Computed values

ordered Al0.5Ga0.5N (space group R-3m, No. 166) / RPA@r2SCAN / E − E(P-3m1 ordering) 6.967 meV per atom
Cu2FeAlO4 (space group P312, No. 149) / r²SCAN (remark: doubtful: the cells may be in different spin or electronic states, so their differences needn't come from the stated change) / E − E(P-3m1 ordering) -51.95 meV per atom
Zr3TaC2 (space group Pm, No. 6) / HSE06 (remark: doubtful: it includes the strain energy of another functional's geometry) / E − E(P-3m1 ordering) -0.373 meV per atom
Ru2SiGe (space group P3m1) / r²SCAN / E − E(P-3m1 ordering) 8.547 meV per atom
ordered Hf0.25Zr0.75P (space group P-6m2, No. 187), P-6m2 site ordering, fraction of unlike pairs = 15% / PET-OMat-S (machine-learned potential) / E − E(P-3m1 ordering) 0.170 meV per atom
ZrSi3S8 (space group C2/m, No. 12) / rVV10 / E − E(P-3m1 ordering) 1.107 meV per atom